Task: estimate the transition-state theory on rev-vdW-DF2//r2SCAN+rVV10 result for the reaction Al(iBu)3 → C12H26Al* + H* (by C-H scission; Al(iBu)3 = triisobutylaluminium) at a full inhibitor layer of butanethiol (bound by BuSH → C4H9S* + ½ H2; 6.1 per nm²) on bare W(110) (1.48 nm² cell, gas at 10 Pa) (remark: not checked against measurements; from a constrained structure, not a true saddle; with estimated vibrations).
Answer: Arrhenius activation energy of the reaction from the adsorbed state (250 °C) 5.05 eV, log10 of the rate constant of the reaction from the adsorbed state in s⁻¹ (250 °C) -36.9 and log10 of the reaction probability per collision (250 °C) -52.7

Task: estimate the HSE06-D3(BJ)//r2SCAN+rVV10 result for the reaction O-H* + Hf(NMe2)4 → O-Hf(NMe2)3* + HNMe2 (Hf(NMe2)4 = tetrakis(dimethylamido)hafnium) at a full inhibitor layer of benzotriazole (bound by benzotriazole + OH* → C6H4N3* + H2O; 4.2 per nm²) on amorphous HfO2 surface with an OH density of 6.7 nm⁻² (lateral cell area: 1.19 nm²) (remark: not checked against measurements; a higher saddle may lie on the way; a surface atom is drawn up, over an unknown barrier; an unconfirmed saddle; one patch of a glass that a learned potential made).
Answer: transition-state energy (relative to the separated reactants) 2.67 eV, activation barrier (from the adsorbed state) 3.52 eV and shift of the transition-state energy by the inhibitor (inhibited less uninhibited surface, each at its best site) 4.73 eV

Task: estimate the transition-state theory on r2SCAN+rVV10 result for the reaction RuCpEt(CO)2 → Ru(C5H5)Et(CO)* + CO* (RuCpEt(CO)2 = dicarbonyl(cyclopentadienyl)(ethyl)ruthenium) at a full inhibitor layer of bis(dimethylamino)dimethylsilane (bound by SiMe2(NMe2)2 → SiC4H12N* + C2H6N*; 1.1 per nm²) on bare TiN(100) surface (at a gas pressure of 10 Pa, in a 1.78 nm² simulation cell) (remark: not checked against measurements; from a constrained structure, not a true saddle; its electronic state is in doubt; with estimated vibrations).
Answer: log10 of the prefactor of the reaction from the adsorbed state in s⁻¹ (250 °C) 13.1 and log10 of the rate constant of the reaction from the adsorbed state in s⁻¹ (250 °C) 0.9

Task: estimate the rev-vdW-DF2//r2SCAN+rVV10 result for the reaction O-[C3H9Si]* + Si(NCO)4 → O-Si(NCO)3* + [C3H9Si]NCO at a full inhibitor layer of (dimethylamino)trimethylsilane (bound by SiMe3(NMe2) + H* → SiC3H9* + C2H7N; 2.8 per nm²) on amorphous SiO2 with 4.1 OH per nm² (1.45 nm² cell) (remark: not checked against measurements; one patch of a glass that a learned potential made; the slab has a lower form).
Answer: reaction energy (from the separated reactants to the adsorbed products) -0.53 eV

Q: What does r2SCAN+rVV10 give for tricarbonyl(2,3-dimethylbutadiene)ruthenium adsorbed on H/Ru(0001) (θ = 1 ML, fcc hollows) (lateral cell area: 1.01 nm²) (remark: not checked against measurements)?
A: The molecular adsorption energy (negative if bound) is -0.69 eV.